Within r2SCAN+rVV10, a two-dimensional crystal of I₆Pb₅S₂ [C2/m, #12] (1 monolayer) is found to have a mean nearest-neighbour (NN) spacing of 2.997 angstrom, a distance between the outermost atomic planes of 5.393 angstrom, a cell length a of 4.462 angstrom and a lattice parameter b of 31.23 angstrom. CsVS3 [P-1] was studied in LDA, where its net magnetic moment μ equals 0.05 μB per atom.